Calculated properties

When SrSiH6 (R-3m) is calculated with r2SCAN, the mean electron mass is 0.35 m_e.
When Ca3Na2O9Ta2 (No. 155) is calculated with r2SCAN, the energy above hull is 98 meV/atom, the cohesive energy is 6.09 eV/atom, the density is 4.98 g/cm³ and the formation energy with spin-orbit coupling is -2.966 eV/atom.
We ran r2SCAN+U on LiNp4O12 (No. 2) and found that its electrons per atom (filled shells, Np 6d) is 1.5, its band centre from the valence band top (filled shells, Np 6d) is -3.82 eV, its electrons per atom (filled shells, Np 5f) is 3.6, its band centre from the valence band top (filled shells, Np 5f) is -1.87 eV, its electrons per atom (filled shells, O 2p) is 4.4 and its band centre from the valence band top (filled shells, O 2p) is -2.88 eV.
When ordered Sr0.5Ca0.5PdGa (No. 164) is calculated with r2SCAN, the permittivity at 633 nm (ε1) is -11 and the permittivity at 633 nm (ε2) is 5.9.
When AgAsO4Sr (No. 63) is calculated with r2SCAN, the hole mass (along c) is 0.93 m_e, the hole mass (along b) is 1.7 m_e and the hole mass (along a) is 7.2 m_e.
We ran r2SCAN on LaRh3Sn2 (No. 183) (remark: metallic, and in good metals electrons carry most of the heat) and found that its bulk over shear modulus is 2.04, its longitudinal sound speed is 4.77 km/s, its transverse sound speed is 2.60 km/s, its mean sound speed is 2.90 km/s, its Debye temperature is 316 K and its minimum lattice thermal conductivity is 0.74 W/(m K).
We ran r2SCAN+rVV10 on CeP2Rb3Se8 (No. 14) and found that its nearest neighbours (P–Se) is 2.17 Å, its nearest neighbours (Ce–Se) is 3.01 Å and its nearest neighbours (Rb–Se) is 3.39 Å.
We ran r2SCAN on Pt2RhTi5 (No. 115) and found that its electrons per atom (filled shells, Ti 3d) is 2.9, its band centre from the Fermi level (filled shells, Ti 3d) is -1.72 eV, its electrons per atom (filled shells, Rh 4d) is 8.3, its band centre from the Fermi level (filled shells, Rh 4d) is -2.94 eV, its electrons per atom (filled shells, Pt 5d) is 8.8 and its band centre from the Fermi level (filled shells, Pt 5d) is -4.27 eV.
We ran r2SCAN on K3LaO9Te2 (No. 194) and found that its elastic constant (C11) is 130 GPa, its elastic constant (C12) is 52.9 GPa, its elastic constant (C13) is 73.7 GPa, its elastic constant (C33) is 163 GPa and its elastic constant (C44) is 19.5 GPa.
We ran r2SCAN+rVV10 on Ge3La6Se14 (No. 143) and found that its volume is 27 Å³/atom.
We ran r2SCAN on Al8Au4LaSi (No. 99) and found that its field gradient Vzz (La) is 10.1 ×10²¹ V/m², its field gradient's asymmetry (La) is 0.00, its quadrupole coupling size (La) is 50.4 MHz, its highest NQR line (La) is 10.8 MHz, its field gradient Vzz (Si) is -1.16 ×10²¹ V/m² and its field gradient's asymmetry (Si) is 0.00.
We ran r2SCAN on Al4Au3InY2 (No. 115) and found that its electrons per atom (filled shells, In 5p) is 2.4, its band centre from the Fermi level (filled shells, In 5p) is -3.75 eV, its electrons per atom (filled shells, Al 3p) is 2.4 and its band centre from the Fermi level (filled shells, Al 3p) is -3.39 eV.